According to DFT-HSE06, Re on the Ge site in LiNbO3-type ZnGeO$_{3}$ (1 of 8 replaced) has a calculated E$_{LUMO}$ − E$_{HOMO}$ of 1.970 eV and a net spin magnetization integrated over the cell of 3 μ_B.

According to DFT (LDA), Hg on the In site (site 1 of 3) in In$_{6}$GaAs$_{7}$ (space group #119) (1 of 12 replaced) has a calculated E$_{LUMO}$ − E$_{HOMO}$ of 0.000 eV.